Relaxed structures from a DFT study of B on C's site near the interface of SiO2 on the polar faces of 4H-SiC

They can include metastable forms and reference structures, such as a clean host or a free molecule. Learned potentials proposed many of the starting structures, and made any amorphous part.

A periodic cell (BC90H8O63Si120, charge +2, net moment 1 μB), relaxed in r2SCAN:
282
Lattice="11.0972 0 0 -0.4268 11.089 0 -0.8096 0.6209 25.9901" pbc="T T T"
C 4.057 4.635 0.49
C 4.927 1.635 0.633
C 3.174 7.625 0.608
C 10.853 0.108 0.745
C 7.963 1.039 0.709
C 1.885 2.383 0.74
C 0.961 5.288 0.693
C 6.166 6.86 0.682
C 8.283 9.024 0.686
C 2.319 10.561 0.737
C 10.01 3.044 0.763
C 7.028 3.884 0.756
C 9.194 6.051 0.776
C 0.19 8.288 0.781
C 5.304 9.815 0.764
Si 3.623 2.901 1.22
Si 2.758 5.864 1.157
Si 6.587 2.172 1.33
Si 5.735 5.131 1.279
Si 7.85 7.335 1.343
Si 4.879 8.088 1.316
Si 1.902 8.825 1.326
Si 7.029 10.323 1.25
Si 4.031 11.045 1.344
Si 1.458 0.661 1.361
Si 0.595 3.57 1.371
Si 8.732 4.306 1.374
Si -0.222 6.605 1.429
Si 9.983 9.504 1.363
Si 9.632 1.36 1.479
C 3.62 2.897 3.147
C 2.748 5.841 3.107
C 1.47 0.668 3.242
C 6.597 2.147 3.216
C 0.618 3.608 3.245
C 8.736 4.354 3.244
C 5.729 5.109 3.178
C 7.882 7.314 3.218
C 4.881 8.069 3.199
C 1.907 8.805 3.214
C 10.005 9.519 3.243
C 7.038 10.309 3.172
C 4.037 11.034 3.224
C 9.604 1.386 3.313
C -0.221 6.569 3.27
Si 6.171 0.428 3.846
Si 3.185 1.179 3.841
Si 5.309 3.385 3.828
Si 2.34 4.125 3.807
Si 7.437 5.591 3.843
Si 4.449 6.34 3.809
Si 1.502 7.076 3.84
Si 6.591 8.573 3.822
Si 0.211 1.894 3.906
Si 8.299 2.63 3.876
Si 10.444 4.841 3.879
Si 9.582 7.81 3.881
Si 3.608 9.308 3.851
Si 0.622 10.029 3.867
Si 8.728 10.752 3.884
C 6.173 0.416 5.737
C 3.187 1.172 5.744
C 5.315 3.379 5.728
C 2.344 4.125 5.719
C 7.444 5.595 5.733
C 4.454 6.34 5.712
C 1.494 7.072 5.732
C 6.592 8.564 5.72
C 3.609 9.302 5.743
C 0.203 1.898 5.78
C 8.301 2.632 5.755
C 10.444 4.849 5.757
C 9.587 7.807 5.76
C 0.625 10.03 5.761
C 8.729 10.755 5.764
Si 5.731 5.109 6.35
Si 1.485 0.669 6.39
Si 9.584 1.396 6.376
Si 6.591 2.137 6.364
Si 3.614 2.892 6.372
Si 0.642 3.628 6.372
Si 8.73 4.36 6.364
Si 2.764 5.841 6.371
Si -0.214 6.577 6.364
Si 7.867 7.327 6.354
Si 4.885 8.063 6.355
Si 1.91 8.795 6.376
Si 10.015 9.533 6.39
Si 7.02 10.278 6.38
Si 4.04 11.025 6.375
C 6.588 2.131 8.246
C 8.734 4.361 8.242
C 5.729 5.114 8.235
C -0.211 6.583 8.241
C 7.863 7.336 8.23
C 4.886 8.06 8.248
C 1.482 0.675 8.279
C 9.582 1.394 8.252
C 3.616 2.89 8.271
C 0.647 3.63 8.254
C 2.76 5.843 8.272
C 1.907 8.794 8.264
C 10.015 9.54 8.276
C 7.021 10.283 8.27
C 4.038 11.022 8.272
Si 10.042 3.11 8.847
Si 6.996 3.862 8.831
Si 9.164 6.118 8.822
Si 7.878 0.921 8.905
Si 4.889 1.658 8.92
Si 1.916 2.403 8.917
Si 4.037 4.61 8.911
Si 1.055 5.348 8.907
Si 6.165 6.833 8.881
Si 3.19 7.566 8.908
Si 0.199 8.302 8.896
Si 8.3 9.05 8.896
Si 5.316 9.778 8.895
Si 2.33 10.518 8.894
Si -0.656 11.27 8.904
C 10.053 3.102 10.714
C 6.988 3.858 10.686
C 9.158 6.129 10.673
C 7.883 0.929 10.821
C 4.89 1.663 10.841
C 1.915 2.413 10.831
C 4.04 4.614 10.824
C 1.05 5.347 10.822
C 6.164 6.836 10.782
C 3.189 7.569 10.821
C 0.188 8.298 10.789
C 8.297 9.055 10.797
C 5.324 9.77 10.788
C 2.316 10.514 10.776
C -0.658 11.282 10.805
Si 8.732 4.366 11.105
Si 1.493 0.679 11.408
Si 6.611 2.174 11.443
Si 5.771 5.102 11.392
Si -0.263 6.566 11.401
Si 7.876 7.311 11.392
Si 1.89 8.796 11.425
Si 10.014 9.551 11.401
Si 7.012 10.291 11.432
Si 4.027 10.995 11.427
Si 9.592 1.433 11.451
Si 3.612 2.902 11.494
Si 0.608 3.625 11.458
Si 2.761 5.845 11.459
Si 4.893 8.065 11.468
C 8.752 4.353 12.831
C 1.516 0.667 13.28
C 5.828 5.096 13.275
C -0.3 6.532 13.307
C 7.895 7.286 13.291
C 1.834 8.752 13.303
C 10.01 9.566 13.275
C 7.002 10.284 13.326
C 9.595 1.455 13.432
C 6.658 2.221 13.387
C 0.573 3.626 13.417
C 2.779 5.857 13.369
C 4.915 8.035 13.414
B 4.034 10.901 13.396
C 3.607 2.949 13.47
Si 7.641 5.456 13.815
Si 8.376 2.916 13.903
Si 10.195 4.808 13.868
Si 1.389 7.051 13.923
Si 9.585 7.824 13.869
Si 0.619 10.043 13.917
Si 6.215 0.534 14.032
Si 0.228 1.891 14.027
Si 5.369 3.447 13.988
Si 4.543 6.29 13.952
Si 6.64 8.536 13.99
Si 8.728 10.795 13.957
Si 3.159 1.239 14.067
Si 2.237 4.213 14.072
Si 3.486 9.147 14.105
C 8.726 4.428 15.165
H 1.244 7.102 15.373
O 9.527 7.962 15.496
O 6.138 0.479 15.634
O 5.531 3.63 15.614
O 4.772 6.143 15.577
O 6.975 8.578 15.614
O 0.694 10.231 15.555
O 8.726 10.529 15.579
O 2.918 1.13 15.677
O 0.402 1.659 15.675
O 1.976 4.469 15.68
O 3.255 8.823 15.699
Si 8.473 9.017 16.162
Si 1.506 0.561 16.282
H 8.707 4.466 16.251
Si 5.174 4.902 16.562
Si 2.375 5.085 17.143
Si 6.237 0.762 17.215
H 10.405 1.815 17.151
O 2.401 6.698 17.174
Si 3.038 8.192 17.189
O 7.458 1.8 17.369
O 3.863 4.524 17.424
O 6.257 5.277 17.689
O 8.741 8.973 17.725
O 4.888 1.47 17.776
O 4.516 8.158 17.826
O 6.056 10.397 17.898
O 1.209 11.497 17.869
O 10.024 1.545 17.996
O 2.055 9.083 18.113
O 1.471 4.502 18.345
Si 8.617 2.178 18.43
O 8.738 3.8 18.532
O 8.956 6.505 18.727
Si 5.557 9.052 18.669
Si 8.378 8.003 18.968
Si 1.46 10.314 18.985
O 6.766 8.056 19.056
Si 4.555 2.211 19.188
O 2.987 2.57 19.328
Si 5.881 5.04 19.295
O 5.478 3.486 19.46
Si 8.71 5.097 19.507
Si 1.866 3.663 19.691
O 0.036 10.028 19.672
O 8.157 1.474 19.811
H 4.829 5.938 19.762
O 4.833 9.531 20.015
O 7.235 5.236 20.161
O 2.491 10.662 20.203
O 4.978 1.141 20.314
O 0.515 2.967 20.253
O 9.01 8.623 20.306
O 9.814 4.884 20.661
Si 4.046 10.751 20.698
Si 10.067 9.717 20.844
O 2.418 4.646 20.887
Si 8.659 1.189 21.313
Si -0.528 3.612 21.328
O 9.253 11.018 21.353
O 1.053 6.716 21.745
O 9.491 2.509 21.771
O -0.242 9.047 22.092
O 7.34 0.938 22.237
Si 1.643 5.263 22.174
O 4.505 10.657 22.251
O 0.398 4.245 22.527
Si 0.194 7.653 22.745
Si 5.613 11.518 23.076
O 9.96 6.805 23.184
O 2.526 5.536 23.508
O 5.221 1.565 23.85
O 1.136 7.922 24.046
O 8.823 4.461 24.088
O 4.099 3.704 24.209
O 9.771 2.03 24.312
O 5.089 5.984 24.304
O 3.944 8.18 24.256
O 6.698 8.231 24.271
O 2.399 10.119 24.322
O 8.711 10.37 24.321
O 6.153 10.641 24.315
O 0.001 11.225 24.317
O 2.609 1.591 24.354
Si 9.585 5.874 24.43
Si 3.679 5.182 24.585
Si 4.063 2.209 24.735
Si 2.446 8.562 24.741
Si 5.328 7.51 24.797
Si 7.32 9.666 24.817
Si 1.501 11.318 24.879
Si 9.637 11.618 24.865
Si 8.796 3.116 25.023
O 7.444 2.134 25.311
O -0.107 5.7 25.279
O 8.565 6.766 25.35
H 0.992 3.017 25.634
H 6.252 4.492 25.652
H -0.64 8.859 25.676
H 4.461 10.446 25.661

A periodic cell (BC90H8O63Si120, charge +3), relaxed in r2SCAN:
282
Lattice="11.0972 0 0 -0.4268 11.089 0 -0.8096 0.6209 25.9901" pbc="T T T"
C 4.056 4.634 0.485
C 4.927 1.635 0.628
C 3.174 7.626 0.602
C 10.853 0.108 0.739
C 7.966 1.041 0.697
C 1.884 2.384 0.734
C 0.959 5.287 0.681
C 6.167 6.86 0.677
C 8.284 9.025 0.681
C 2.319 10.562 0.731
C 10.009 3.044 0.757
C 7.027 3.884 0.751
C 9.197 6.05 0.765
C 0.191 8.29 0.775
C 5.303 9.816 0.758
Si 3.621 2.904 1.215
Si 2.758 5.868 1.151
Si 7.026 10.324 1.243
Si 6.582 2.174 1.325
Si 5.732 5.134 1.273
Si 7.846 7.34 1.338
Si 4.877 8.09 1.311
Si 1.904 8.829 1.321
Si 4.028 11.047 1.339
Si 1.457 0.662 1.355
Si 0.592 3.57 1.366
Si 8.73 4.306 1.368
Si -0.223 6.611 1.426
Si 9.981 9.507 1.359
Si 9.632 1.362 1.475
C 3.621 2.897 3.143
C 2.748 5.841 3.103
C 1.471 0.668 3.238
C 6.599 2.146 3.211
C 0.619 3.608 3.24
C 8.737 4.355 3.239
C 5.73 5.108 3.174
C 7.884 7.314 3.213
C 4.882 8.069 3.195
C 1.908 8.805 3.21
C 10.006 9.519 3.239
C 7.04 10.309 3.166
C 4.038 11.033 3.22
C 9.605 1.386 3.309
C -0.219 6.569 3.265
Si 6.169 0.429 3.845
Si 3.184 1.18 3.839
Si 5.307 3.387 3.825
Si 2.34 4.126 3.805
Si 7.436 5.593 3.842
Si 4.448 6.341 3.808
Si 1.502 7.079 3.839
Si 6.589 8.575 3.821
Si 3.607 9.31 3.85
Si 0.211 1.895 3.905
Si 8.299 2.631 3.874
Si 10.443 4.842 3.877
Si 9.581 7.812 3.88
Si 0.622 10.031 3.866
Si 8.727 10.753 3.882
C 6.175 0.415 5.735
C 3.188 1.171 5.74
C 5.317 3.378 5.724
C 2.345 4.124 5.716
C 7.445 5.595 5.731
C 4.454 6.339 5.708
C 1.495 7.071 5.73
C 6.593 8.564 5.716
C 3.611 9.301 5.741
C 0.205 1.897 5.777
C 8.302 2.631 5.752
C 10.446 4.849 5.753
C 9.588 7.807 5.757
C 0.626 10.029 5.758
C 8.73 10.754 5.761
Si 1.487 0.667 6.391
Si 9.587 1.394 6.378
Si 6.594 2.135 6.366
Si 3.617 2.89 6.373
Si 0.645 3.626 6.373
Si 8.733 4.358 6.365
Si 5.735 5.106 6.351
Si 2.766 5.838 6.373
Si -0.211 6.574 6.366
Si 7.87 7.324 6.356
Si 4.888 8.06 6.357
Si 1.912 8.793 6.378
Si 10.018 9.531 6.392
Si 7.024 10.276 6.382
Si 4.043 11.023 6.377
C 6.588 2.131 8.245
C 8.735 4.361 8.24
C 5.729 5.114 8.233
C -0.21 6.583 8.24
C 7.864 7.337 8.23
C 4.887 8.06 8.247
C 1.483 0.674 8.278
C 9.583 1.394 8.251
C 3.616 2.89 8.27
C 0.648 3.63 8.252
C 2.761 5.843 8.271
C 1.908 8.794 8.264
C 10.015 9.54 8.275
C 7.022 10.283 8.269
C 4.038 11.022 8.271
Si 6.999 3.86 8.835
Si 9.166 6.117 8.826
Si 7.881 0.919 8.909
Si 4.891 1.657 8.924
Si 1.918 2.401 8.921
Si 10.045 3.109 8.851
Si 4.039 4.609 8.916
Si 1.057 5.347 8.912
Si 6.168 6.832 8.886
Si 3.192 7.565 8.913
Si 0.202 8.301 8.901
Si 8.302 9.049 8.901
Si 5.319 9.776 8.897
Si 2.332 10.517 8.897
Si -0.654 11.269 8.909
C 10.055 3.101 10.714
C 6.989 3.857 10.686
C 9.159 6.129 10.674
C 7.884 0.929 10.822
C 4.891 1.662 10.842
C 1.917 2.413 10.831
C 4.042 4.613 10.825
C 1.051 5.346 10.822
C 6.166 6.836 10.782
C 3.191 7.568 10.821
C 0.189 8.298 10.79
C 8.297 9.055 10.799
C 5.325 9.768 10.787
C 2.318 10.513 10.776
C -0.656 11.282 10.806
Si 8.732 4.367 11.11
Si 1.496 0.679 11.411
Si 6.611 2.174 11.448
Si 5.772 5.103 11.397
Si -0.263 6.567 11.407
Si 7.877 7.311 11.398
Si 1.89 8.796 11.43
Si 10.014 9.552 11.406
Si 7.011 10.29 11.435
Si 4.03 10.993 11.424
Si 9.593 1.433 11.457
Si 3.613 2.902 11.499
Si 0.608 3.626 11.463
Si 2.762 5.846 11.464
Si 4.894 8.064 11.472
C 8.752 4.355 12.835
C 1.525 0.665 13.281
C 5.829 5.099 13.277
C -0.301 6.533 13.309
C 7.895 7.288 13.293
C 1.832 8.751 13.305
C 10.008 9.568 13.277
C 6.991 10.286 13.329
C 9.597 1.455 13.435
C 6.658 2.224 13.389
C 0.574 3.626 13.417
C 2.779 5.857 13.37
C 4.915 8.034 13.416
B 4.028 10.89 13.394
C 3.609 2.952 13.473
Si 7.642 5.458 13.821
Si 8.378 2.919 13.91
Si 10.195 4.81 13.874
Si 1.389 7.049 13.929
Si 9.585 7.825 13.875
Si 0.62 10.043 13.923
Si 6.217 0.545 14.042
Si 0.231 1.894 14.033
Si 5.371 3.452 13.995
Si 4.543 6.289 13.958
Si 6.638 8.534 13.997
Si 8.727 10.798 13.965
Si 3.163 1.25 14.079
Si 2.235 4.216 14.078
Si 3.485 9.139 14.114
C 8.726 4.43 15.17
H 1.244 7.101 15.378
O 9.526 7.964 15.5
O 6.121 0.48 15.637
O 5.533 3.633 15.617
O 4.772 6.143 15.58
O 6.975 8.578 15.617
O 0.695 10.233 15.558
O 8.722 10.529 15.582
O 2.922 1.131 15.683
O 0.408 1.661 15.677
O 1.971 4.471 15.682
O 3.253 8.817 15.703
Si 8.472 9.017 16.171
Si 1.507 0.561 16.29
H 8.707 4.468 16.256
Si 5.172 4.903 16.57
Si 2.371 5.084 17.149
Si 6.236 0.758 17.223
H 10.419 1.841 17.173
O 2.397 6.697 17.177
Si 3.036 8.188 17.198
O 7.462 1.793 17.361
O 3.858 4.52 17.424
O 6.253 5.28 17.696
O 8.741 8.975 17.731
O 4.89 1.465 17.788
O 4.514 8.154 17.83
O 6.059 10.39 17.892
O 1.21 11.499 17.874
O 10.025 1.547 18.003
O 2.052 9.085 18.114
O 1.465 4.497 18.347
Si 8.614 2.178 18.429
O 8.73 3.8 18.527
O 8.954 6.503 18.725
Si 5.557 9.049 18.671
Si 8.377 8 18.973
Si 1.457 10.313 18.99
O 6.765 8.053 19.06
Si 4.554 2.211 19.198
O 2.986 2.567 19.33
Si 5.88 5.041 19.304
O 5.477 3.487 19.465
Si 8.708 5.096 19.505
Si 1.863 3.657 19.693
O 0.03 10.028 19.67
O 8.148 1.475 19.809
H 4.827 5.938 19.771
O 4.834 9.537 20.014
O 7.236 5.237 20.165
O 2.487 10.658 20.209
O 4.972 1.144 20.33
O 0.515 2.96 20.259
O 9.01 8.618 20.312
O 9.814 4.881 20.657
Si 4.042 10.749 20.701
Si 10.063 9.719 20.841
O 2.415 4.643 20.888
Si 8.655 1.19 21.308
Si -0.531 3.61 21.325
O 9.247 11.018 21.352
O 1.053 6.719 21.743
O 9.486 2.509 21.773
O -0.241 9.056 22.093
O 7.339 0.936 22.24
Si 1.636 5.263 22.169
O 4.501 10.649 22.255
O 0.39 4.25 22.528
Si 0.194 7.659 22.735
Si 5.611 11.512 23.069
O 9.958 6.811 23.177
O 2.52 5.535 23.508
O 5.223 1.559 23.854
O 1.132 7.924 24.044
O 8.817 4.464 24.086
O 4.105 3.704 24.207
O 9.77 2.028 24.309
O 5.091 5.982 24.302
O 3.945 8.18 24.252
O 6.704 8.225 24.271
O 2.405 10.121 24.32
O 8.713 10.365 24.318
O 6.151 10.637 24.314
O 0.002 11.223 24.313
O 2.606 1.597 24.352
Si 9.584 5.876 24.415
Si 3.678 5.182 24.573
Si 4.063 2.208 24.725
Si 2.446 8.562 24.729
Si 5.329 7.509 24.786
Si 7.32 9.664 24.807
Si 1.502 11.319 24.869
Si 9.637 11.616 24.854
Si 8.796 3.116 25.013
O 7.443 2.131 25.309
O -0.111 5.706 25.276
O 8.571 6.769 25.348
H 0.993 3.018 25.628
H 6.25 4.49 25.646
H -0.637 8.859 25.67
H 4.462 10.445 25.655

A periodic cell (BC90H8O63Si120, charge +1), relaxed in r2SCAN:
282
Lattice="11.0972 0 0 -0.4268 11.089 0 -0.8096 0.6209 25.9901" pbc="T T T"
C 4.059 4.648 0.495
C 3.172 7.643 0.619
C 7.963 1.055 0.741
C 4.936 1.649 0.653
C 0.974 5.317 0.728
C 6.159 6.878 0.693
C 8.278 9.046 0.695
C 10.854 0.132 0.759
C 1.89 2.4 0.763
C 10.016 3.067 0.784
C 7.038 3.908 0.774
C 9.189 6.086 0.815
C 0.189 8.308 0.801
C 5.308 9.834 0.784
C 2.321 10.579 0.758
Si 3.63 2.915 1.234
Si 2.758 5.87 1.164
Si 6.601 2.193 1.347
Si 5.74 5.146 1.284
Si 7.857 7.339 1.345
Si 4.881 8.102 1.326
Si 1.902 8.838 1.34
Si 7.039 10.338 1.271
Si 1.464 0.68 1.378
Si 0.609 3.596 1.383
Si 8.743 4.336 1.388
Si -0.219 6.605 1.433
Si 9.988 9.519 1.371
Si 4.038 11.06 1.363
Si 9.638 1.383 1.495
C 2.764 5.867 3.126
C 6.608 2.174 3.238
C 3.632 2.921 3.166
C 5.74 5.134 3.192
C 7.888 7.342 3.233
C 4.89 8.095 3.216
C 1.919 8.829 3.234
C 7.047 10.334 3.195
C 4.047 11.058 3.246
C 1.482 0.691 3.263
C 9.616 1.411 3.333
C 0.631 3.632 3.266
C 8.749 4.38 3.264
C -0.207 6.596 3.291
C 10.013 9.544 3.258
Si 5.324 3.412 3.841
Si 2.355 4.15 3.82
Si 4.463 6.364 3.821
Si 6.605 8.594 3.834
Si 6.185 0.452 3.86
Si 3.199 1.202 3.858
Si 0.226 1.918 3.921
Si 8.314 2.657 3.889
Si 10.46 4.869 3.891
Si 7.451 5.619 3.851
Si 1.512 7.097 3.851
Si 9.596 7.829 3.886
Si 3.621 9.33 3.866
Si 0.634 10.05 3.88
Si 8.741 10.774 3.898
C 5.335 3.411 5.748
C 2.366 4.156 5.739
C 7.463 5.626 5.75
C 4.476 6.372 5.734
C 6.611 8.594 5.74
C 6.192 0.446 5.76
C 3.208 1.201 5.769
C 0.226 1.925 5.802
C 8.321 2.661 5.774
C 10.466 4.88 5.776
C 1.516 7.105 5.756
C 9.606 7.837 5.776
C 3.63 9.333 5.769
C 0.644 10.058 5.783
C 8.748 10.783 5.784
Si 1.508 0.697 6.411
Si 9.605 1.424 6.387
Si 6.61 2.169 6.375
Si 3.636 2.925 6.388
Si 0.664 3.659 6.383
Si 8.751 4.392 6.373
Si 5.753 5.142 6.363
Si 2.786 5.876 6.385
Si -0.193 6.61 6.375
Si 7.887 7.358 6.366
Si 4.908 8.096 6.375
Si 1.932 8.831 6.398
Si 10.034 9.561 6.404
Si 7.04 10.306 6.394
Si 4.062 11.056 6.396
C 1.517 0.705 8.314
C 9.612 1.426 8.266
C 6.615 2.164 8.263
C 3.644 2.924 8.297
C 0.675 3.664 8.268
C 8.761 4.396 8.257
C 5.757 5.147 8.255
C 2.789 5.881 8.293
C -0.182 6.622 8.258
C 7.89 7.371 8.251
C 4.917 8.098 8.281
C 1.941 8.839 8.303
C 10.044 9.573 8.298
C 7.048 10.314 8.294
C 4.071 11.057 8.311
Si 7.025 3.895 8.843
Si 9.192 6.154 8.832
Si -0.2 0.215 8.922
Si 7.909 0.954 8.908
Si 4.92 1.699 8.938
Si 1.942 2.44 8.935
Si 10.069 3.145 8.852
Si 4.064 4.649 8.926
Si 1.081 5.384 8.915
Si 6.195 6.865 8.902
Si 3.219 7.605 8.931
Si 0.232 8.341 8.917
Si 8.331 9.085 8.915
Si 5.35 9.814 8.927
Si 2.371 10.563 8.943
C 10.081 3.139 10.718
C 7.024 3.884 10.701
C 9.192 6.167 10.685
C 7.921 0.962 10.818
C 4.07 4.655 10.841
C 1.079 5.384 10.829
C 6.199 6.863 10.81
C 3.226 7.61 10.847
C 0.238 8.344 10.817
C 8.339 9.093 10.825
C -0.617 11.32 10.824
C 4.931 1.715 10.885
C 1.944 2.456 10.851
C 5.37 9.809 10.851
C 2.383 10.573 10.875
Si 8.767 4.402 11.109
Si 9.623 1.469 11.446
Si 5.808 5.119 11.406
Si -0.228 6.606 11.403
Si 7.914 7.345 11.403
Si 10.061 9.59 11.419
Si 4.127 11.062 11.448
Si 1.518 0.736 11.456
Si 6.667 2.198 11.456
Si 3.63 2.956 11.52
Si 0.629 3.664 11.463
Si 2.787 5.886 11.465
Si 4.93 8.081 11.496
Si 1.942 8.835 11.467
Si 7.075 10.338 11.452
C 8.764 4.396 12.835
C 1.484 0.757 13.326
C 5.864 5.058 13.296
C -0.277 6.572 13.304
C 7.924 7.337 13.302
C 10.067 9.61 13.299
C 9.595 1.499 13.42
C 6.698 2.135 13.418
C 0.573 3.67 13.418
C 2.788 5.915 13.37
C 1.889 8.812 13.353
C 7.03 10.41 13.365
C 3.593 3.053 13.483
C 4.96 8 13.453
Si 7.664 5.487 13.823
B 6.739 0.632 13.933
Si 8.412 2.943 13.893
Si 10.218 4.844 13.865
Si 4.581 6.25 13.942
Si 1.404 7.086 13.931
Si 9.624 7.862 13.864
Si 0.675 10.11 13.946
Si 4.189 11.039 13.943
Si 0.188 1.931 14.019
Si 5.396 3.398 14.004
Si 2.238 4.278 14.045
Si 6.677 8.582 13.999
Si 8.794 10.828 13.958
Si 3.015 1.445 14.175
Si 3.531 8.938 14.248
O 5.934 0.409 15.202
C 8.757 4.455 15.167
H 1.238 7.099 15.379
O 9.58 7.981 15.497
O 5.542 3.59 15.638
O 4.727 6.099 15.575
O 7.02 8.595 15.622
O 0.771 10.302 15.585
O 8.758 10.545 15.588
O 0.214 1.648 15.684
O 1.932 4.483 15.654
O 2.702 1.47 15.791
O 3.228 8.572 15.798
Si 8.524 9.027 16.158
Si 1.395 0.66 16.332
H 8.742 4.487 16.252
Si 5.13 4.869 16.556
Si 6.086 0.613 16.947
H 10.242 1.687 17.027
O 7.38 1.542 17.147
Si 2.303 4.983 17.151
O 2.233 6.585 17.307
Si 2.928 8.038 17.296
O 3.815 4.47 17.408
O 4.8 1.366 17.567
O 5.791 10.212 17.558
O 6.192 5.306 17.68
O 8.777 8.946 17.724
O 9.902 1.457 17.907
O 1.131 11.493 17.908
O 4.388 7.944 17.968
O 1.971 9.041 18.116
Si 8.462 2.032 18.295
O 1.406 4.316 18.311
O 8.528 3.663 18.385
O 8.88 6.388 18.615
Si 5.487 8.946 18.576
Si 8.371 7.907 18.904
O 6.758 8.028 18.937
Si 4.552 2.109 19.02
Si 1.402 10.283 18.987
O 5.536 3.346 19.239
O 3.013 2.493 19.277
Si 5.855 4.931 19.261
Si 8.65 4.958 19.376
O 8.031 1.354 19.698
Si 1.852 3.533 19.672
O -0.01 9.986 19.684
H 4.774 5.727 19.833
O 4.901 9.527 19.945
O 5.013 1.048 20.127
O 7.215 5.125 20.118
O 0.542 2.778 20.248
O 2.49 10.601 20.165
O 9.024 8.451 20.265
O 9.824 4.703 20.444
Si 4.053 10.707 20.628
O 2.366 4.559 20.848
Si 10.008 9.611 20.824
Si 8.565 1.094 21.209
Si -0.552 3.48 21.238
O 9.108 10.883 21.257
O 9.438 2.392 21.652
O 1.035 6.654 21.738
Si 1.594 5.181 22.148
O -0.28 8.989 22.08
O 7.264 0.913 22.162
O 4.468 10.663 22.186
O 0.323 4.173 22.438
Si 0.197 7.608 22.751
Si 5.571 11.496 23.054
O 9.97 6.768 23.196
O 2.487 5.416 23.484
O 5.182 1.536 23.833
O 1.17 7.907 24.017
O 8.812 4.473 24.106
O 4.165 3.709 24.238
O 9.759 2.054 24.303
O 5.04 6.019 24.285
O 3.945 8.229 24.263
O 6.687 8.242 24.28
O 2.369 10.139 24.326
O 8.696 10.404 24.326
O 6.139 10.631 24.278
O -0.008 11.257 24.33
O 2.604 1.62 24.379
Si 9.588 5.878 24.48
Si 3.661 5.172 24.588
Si 4.071 2.214 24.76
Si 5.315 7.53 24.812
Si 2.443 8.584 24.756
Si 7.313 9.678 24.828
Si 1.49 11.344 24.904
Si 9.625 11.649 24.881
Si 8.792 3.134 25.046
O 7.444 2.147 25.329
O -0.09 5.671 25.288
O 8.564 6.787 25.358
H 0.998 3.034 25.658
H 6.259 4.514 25.669
H -0.638 8.882 25.695
H 4.467 10.47 25.681
